Calculated properties

Crystal  Space group  System  Functional  Remark  Result
NbFeIr6  P-6m2  -  hybrid DFT (HSE06)  not the ground state  N(E) within ~0.4 eV of E<sub>F</sub> 0.416 states/eV per atom; spin polarization near the Fermi level 13.02 %; shear modulus (VRH average) 180.2 GPa; Young's modulus (Voigt–Reuss–Hill average) 458.2 GPa; maximum zone-centre vibrational frequency of the computational cell 216.6 cm^-1; highest spin magnetic moment among all atomic sites 3.663 Bohr magnetons
CsKSe  F-43m  -  DFT (PBEsol)  -  effective mass of electrons 0.33 mₑ
Sr<sub>2</sub>NH (strontium nitride hydride)  R3m  -  PBEsol+D3  -  theoretical lowest direct bandgap 1.871 eV
Na<sub>2</sub>MnSnI<sub>6</sub>  R3  -  hybrid DFT (HSE06)  -  highest spin magnetic moment among all atomic sites 4.713 Bohr magnetons
SrCr<sub>2</sub>Sb<sub>2</sub>  P-3m1  -  HSE12s  -  polycrystalline transverse sound velocity 2.001 km/s; Debye temperature from elastic wave velocities 217.7 K
HfSn<sub>5</sub>Se<sub>12</sub>  C2  -  DFT (PBEsol)  -  ΔE<sub>f</sub> -0.38 eV/atom
MgBi<sub>4</sub>O<sub>8</sub>  P-1  (001)-plane biaxial strain: +2%  DFT (PBEsol)  without LO-TO splitting  top zone-centre optical mode 517 cm^-1
SrTiO3  R-3  -  PBEsol+DMFT  -  max. long-lived d moment (PM state) 0.053 Bohr magnetons; largest equal-time local magnetic moment of any d shell 1.165 Bohr magnetons